At the MACE-MPA-0 (machine-learned potential) level, O-site P (2-fold site) in InSeO3F in #11 (1 in 12) shows a substitution energy E_sub of 4.28 eV.

At the WC level, a (11-20)-oriented Sn3SeTe2 surface in #164 (6.5 Å film) (remark: doubtful: it includes the strain energy of another functional's geometry) shows a surface energy γ of 0.58 J/m².

At the PBEsol level, Ti6In6PN2 in C2/m shows a formation energy of -0.80 eV/atom.

According to PBEsol+DMFT, V3Cr intermetallic in #123 has a maximum dynamically screened moment of a d shell in the paramagnetic state of 0.282 μB, a max. instantaneous d moment of 1.963 μB and a QP mass enhancement of 1.285.

At the mBEEF level, Ag-site Cd in HgAg2GeSe3Te in #8 (1 in 8) (remark: doubtful: it includes the strain energy of another functional's geometry) shows a substitution energy E_sub of -0.47 eV.

At the rMS-RPBEl level, La3AuGa2 intermetallic in #123 shows an average DOS within approximately ±0.2 eV of the Fermi level of 0.908 states/eV per atom.

At the HSE03 level, Pd7MgSb2As2 in #12 shows an average DOS within approximately ±0.4 eV of the Fermi level of 0.381 states/eV per atom.

At the PBEsol level, O substituting for H (site 1 of 3) in FrRb4H5 in Immm (1 in 15) shows a total spin moment per cell of 0.999 μB and a maximum local spin moment of 0.543 μB.

According to HSE06, Fe4Ir intermetallic in #87 (remark: doubtful: it includes the strain energy of another functional's geometry) has a formation energy of -0.15 eV/atom.

At the HSE06 level, a neutral Y-on-Sc antisite defect (site 3 of 5) in yttrium scandium nitride Y3Sc5N8 in #6 (32-atom cell) shows a calculated max. energy gap near EF of 0.893 eV and a calculated highest occupied to lowest unoccupied eigenvalue gap of 0.893 eV.

At the HSE06 level, As substituting for S (site 3 of 3) in MgCdSSe in P3m1 (1 in 9) shows an a of 4.226 Å, a c of 20.32 Å, a doped-site bond distance d_avg, averaged over the 4 nearest neighbours of 2.662 Å and a relative change in mean atomic volume of 1.124 %.

At the r2SCAN level, the magnesium palladium telluride MgPd5Te in #123 shows an a of 4.026 Å and a c of 7.327 Å.

According to HSE12s, CsHO in Cmc21 has a calculated band-gap energy of 5.52 eV.

At the PBEsol level, Sb-site Ge (site 1 of 4) in Al7P2AsSb4 in #160 (1 in 16) (remark: doubtful: the moment doesn't fit the electron count, so bands are partly filled on this k-mesh) shows a total spin moment per cell of 0.506 μB and a maximum local spin moment of 0.041 μB.

At the PBEsol level, a (11-20) thin film of potassium copper cobalt hydride K2CuCoH6 (about 11 Å thick (on the ordered crystal's own axes), with Cl for the outermost H) shows an E_vac − E_CBM of 4.74 eV.

At the PET-OMat-S (machine-learned potential) level, HfTiMoNi in P4mm (remark: without LO-TO splitting) shows a top zone-centre optical mode of 264 cm⁻¹.

At the PBEsol level, the (100) surface of CoIn5 intermetallic in #140 (3.5 Å film) shows a spin polarization near the Fermi level of 5.57 % and a maximum local spin moment of 0.443 μB.

According to OFR2, In3N2P in Cmc21 has an average DOS within approximately ±0.4 eV of the Fermi level of 0.062 states/eV per atom.

At the r2SCAN level, Hf6ReW2Pt3 intermetallic in #65 shows a mean interatomic distance between tungsten and its 8 nearest neighbouring atoms of 2.837 Å.

According to HSE06, Bi substituting for Zn (site 2 of 2) in Mg5Zn3Se8 in Cmm2 (1 in 6) has an a of 8.357 Å, a unit-cell parameter b of 8.287 Å, a c of 11.96 Å, a doped-site bond distance d_avg, averaged over the 4 nearest neighbours of 2.909 Å and a relative change in mean atomic volume of 3.268 %.

At the mBEEF level, Ti4PdPt3 intermetallic in #42 (remark: doubtful: it includes the strain energy of another functional's geometry) shows a mixing energy relative to TiPt and TiPd in the Pmma structure of -7.270 meV atom⁻¹.

According to DD-r2SCANH, Sn-site Ti in cadmium tin selenide Cd2SnSe4 in #82 (1 in 5) has a calculated max. energy gap near EF of 2.364 eV and a calculated highest occupied to lowest unoccupied eigenvalue gap of 2.364 eV.

At the r2SCAN+SOC level, Si-site B in ZnAg2SiTe4 in #121 (1 in 5) (remark: doubtful) shows a substitution energy E_sub of 1.22 eV.

According to r2SCAN+rVV10, CdGeBr4 in #12 has a mean atomic volume of 29.1 A^3/atom.

At the r2SCAN+SOC level, In-site Ga in Sc3Ru2In3 intermetallic in #189 (1 in 9) shows an average DOS within approximately ±0.4 eV of the Fermi level of 0.654 states/eV per atom.

According to SOGGA, a (10-10) thin film of AuCu5 intermetallic (about 12 Å thick ({11-20} on the underlying hexagonal axes), with Ag for the outermost Cu) has an average DOS within approximately ±0.2 eV of the Fermi level of 0.271 states/eV per atom.

According to r2SCAN, ordered Ru2Si1.5Ge1.5 in #21 has an electron effective mass m* of 1.61 mₑ.

At the r2SCAN level, cubic InP in #216 shows a polycrystalline longitudinal elastic wave velocity vl of 4.940 km s⁻¹, a transverse elastic wave velocity in the polycrystal of 2.717 km s⁻¹ and a Debye temperature from elastic wave velocities of 305.4 K. As measured, it has a longitudinal speed of sound of 5.13 km/s (zincblende, 300 K), a transverse speed of sound of 3.1 km/s and a Debye temperature of 425 K (quoted as acoustic-phonon Debye temperature, approximate).

At the r2SCAN+rVV10 level, a (010)-oriented Mn2ScYCSi2 surface in #8 (9.2 Å film) shows a magnetic moment per atom of 0.67 μB per atom.

According to HSE06, a neutral H interstitial in Zr4GeP2 in #11 (28-atom cell, from the pure elements) (remark: doubtful: it includes the strain energy of another functional's geometry) has a formation energy of -0.84 eV.

At the r2SCAN level, the (110) surface of Co2PtNiAl2 intermetallic in #99 (7.9 Å film) shows a magnetic moment per atom of 0.42 μB per atom.

According to PBEsol, a neutral vacant Ga site (4-fold site) in SrRh4Ga6 intermetallic in #187 (33-atom cell) has a mean outward relaxation of the nearest neighbours around the defect of -0.043 Å and a maximum change in position of a host atom of 0.148 Å.